Q: What does HSE give for Cr4Mn3LaO12 (space group Im-3, no. 204)?
A: The theoretical band gap is 3.31 eV.

Q: What does r²SCAN+rVV10 give for BaAs2F12 (space group P1, no. 1)?
A: The F 2p electron count per atom (filled states) is 5.6 and the occupied F 2p band centre relative to the VBM is -1.69 eV.

Q: What does r²SCAN give for ordered ScHf1.5Ti0.5N3 (space group C2/m, no. 12)?
A: The interband imaginary permittivity ε″ at 3 eV is 2.0 and the interband imaginary permittivity ε″ at 5 eV is 5.4.

Q: What does r²SCAN give for Au2YSi (space group Pnma, no. 62)?
A: The ε_1 at 633 nm is 6.0 and the ε″(633 nm) is 21.

Task: estimate the r²SCAN result for ZnBaGe (space group P6_3/mmc, no. 194) (remark: metallic, and in good metals electrons carry most of the heat).
Answer: bulk-to-shear modulus ratio 1.40, compressional wave velocity 4.00 km s⁻¹, transverse sound velocity 2.42 km s⁻¹, mean sound velocity v_m 2.68 km s⁻¹, characteristic Debye temperature Θ 264 K and minimum lattice thermal conductivity κ_min 0.54 W/m·K

Task: estimate the r²SCAN result for RuMn3La4Si4 (space group P-4m2, no. 115).
Answer: N(E_F) 0.54 per eV per atom

Task: estimate the r²SCAN result for CaPdSb (space group P-6m2).
Answer: formation energy from the elements -0.97 eV per atom

Task: estimate the r²SCAN result for AlCo2Ti3 (space group P4/mmm, no. 123).
Answer: net magnetization 0.47 μB/atom